Calculated properties

[PBEsol] GaAl6BN8 (space group No. 216): shear modulus (Hill average) = 123.8 GPa, Young's modulus (Hill average) = 310.6 GPa, elastic constant C11 = 308.4 GPa, elastic constant C12 = 162.7 GPa, elastic constant C44 = 176.5 GPa